Calculations on Pt on Si's site in Si2ON2 (Cmc21) with r²SCAN (remark: the spin is unsure) yield a local moment on the Pt atom (charge +1, in its PAW sphere) of 0.38 μB, a local moment on the Pt atom (charge -1, in its PAW sphere) of 0.54 μB and a local moment on the Pt atom (charge -3, in its PAW sphere) of 0.50 μB.